First-principles data

formula  space group  system  functional  remark  formation energy [eV]
BaCuSi (barium copper silicide)  P4/nmm  neutral silicon vacancy (V(Si)), supercell size: 24 atoms, reference: pure elements  MACE-MPA-0 (machine-learned potential)  -  1.0
Na2AcYSe4 (sodium actinium yttrium selenide)  P2/m  neutral selenium vacancy (V(Se)) (next to 2 Ac, 3 Na and 1 Y), supercell size: 32 atoms, reference: pure elements  MACE-MPA-0 (machine-learned potential)  -  4.0
YGa6AlN8 (yttrium gallium aluminum nitride)  P-42m  neutral antisite aluminum on the gallium sublattice (Al(Ga)) (site 1 of 3), supercell size: 32 atoms, reference: pure elements  mBEEF  doubtful: it includes the strain energy of another functional's geometry  -2.0
Pd2Sn4Sb (palladium tin antimonide)  R-3m  neutral antisite tin on the antimony sublattice (Sn(Sb)), supercell size: 28 atoms, reference: pure elements  LAK  doubtful: it includes the strain energy of another functional's geometry  -0.1
manganese pyrovanadate  P-1  neutral oxygen vacancy (Vac(O)) (4-fold site), supercell size: 66 atoms, reference: pure elements  r2SCAN  -  4.3
Cl2Mn2S  C2/m  neutral antisite sulfur on the manganese sublattice (S(Mn)), supercell size: 30 atoms, reference: pure elements  optB88-vdW  doubtful: it includes the strain energy of another functional's geometry  2.3
Y2CrMnO6  P21/c  neutral Mn-on-Y antisite, 40-atom cell, from the pure elements  PBEsol  not the ground state  5.8
TlMnAlF6 (thallium manganese aluminum fluoride)  P312  neutral aluminum self-interstitial (Al(i)), supercell size: 27 atoms, reference: pure elements  r2SCAN+rVV10  doubtful: it includes the strain energy of another functional's geometry  1.9
antimony sulfide  -  neutral antisite antimony on the sulfur sublattice (Sb(S)) (3-fold site) in a sheet, in the antimony-rich limit, using a cell of 30 atoms  r2SCAN  doubtful: it includes the strain energy of another functional's geometry  1.4
La3LuO6 (lanthanum lutetium oxide)  R-3  neutral antisite lanthanum on the lutetium sublattice (La(Lu)) (site 1 of 2), supercell size: 40 atoms, reference: pure elements  r2SCAN  -  0.5
MgZrRhIn intermetallic  F-43m  neutral antisite magnesium on the zirconium sublattice (Mg(Zr)), supercell size: 32 atoms, reference: pure elements  AM05  doubtful: it includes the strain energy of another functional's geometry  1.5
Sc3Rh4Ga intermetallic  R-3m  neutral antisite gallium on the scandium sublattice (Ga(Sc)) (14-fold site), supercell size: 32 atoms, reference: pure elements  r2SCAN  -  0.7
In2Ga3Al3N8 (indium gallium aluminum nitride)  Cm  neutral nitrogen vacancy (V(N)) (site 4 of 8), supercell size: 32 atoms, reference: pure elements  PET-OMat-S (machine-learned potential)  -  4.5
TaSiC2  P-4m2  neutral Si vacancy, 32-atom cell, from the pure elements  PET-MAD-S 1.6 (machine-learned potential)  -  5.0
Pb7Se4Te3  Immm  neutral selenium vacancy (V(Se)) (site 1 of 2), supercell size: 28 atoms, reference: pure elements  PET-MAD-S 1.6 (machine-learned potential)  -  2.8
CdBiSb (cadmium bismuth antimonide)  P1  neutral antisite bismuth on the cadmium sublattice (Bi(Cd)) (site 2 of 2), supercell size: 36 atoms, reference: pure elements  PET-OMat-S (machine-learned potential)  doubtful: it relaxed to a cell whose proportions differ from the given one's by over 8%  0.3
Zr4NbZn5 intermetallic  P4/mmm  neutral zinc vacancy (V(Zn)) (site 2 of 3), supercell size: 40 atoms, reference: pure elements  r2SCAN  -  1.6
MgScPt4Si2 (magnesium scandium platinum silicide)  Amm2  neutral antisite platinum on the silicon sublattice (Pt(Si)) (6-fold site), supercell size: 24 atoms, reference: pure elements  PBEsol  -  2.3
Sr2RuPt3Ge4 (strontium ruthenium platinum germanide)  P-4m2  neutral antisite strontium on the platinum sublattice (Sr(Pt)) (5-fold site), supercell size: 30 atoms, reference: pure elements  HSE06  doubtful: it includes the strain energy of another functional's geometry  3.8
dicopper trioxide  Cmmm  neutral copper vacancy (V(Cu)) (site 2 of 3), in the copper-rich limit, using a cell of 30 atoms  PBEsol  doubtful  3.7
RuPt4 intermetallic  I4/m  neutral platinum vacancy (V(Pt)), in the platinum-rich limit, using a cell of 30 atoms  PBEsol  -  1.3
BaAgF5  P-1  neutral F vacancy (site 2 of 5), 28-atom cell, from the pure elements  rMS-RPBEl  doubtful: it includes the strain energy of another functional's geometry  1.7
Sr2ScRuO6 (strontium scandium ruthenium oxide)  C2/m  neutral strontium vacancy (V(Sr)), supercell size: 30 atoms, reference: pure elements  r2SCAN  not the ground state; doubtful  8.4
tetragonal zirconium oxysulfide  P4/nmm  neutral zirconium vacancy (V(Zr)), supercell size: 24 atoms, reference: pure elements  r2SCAN  -  11.5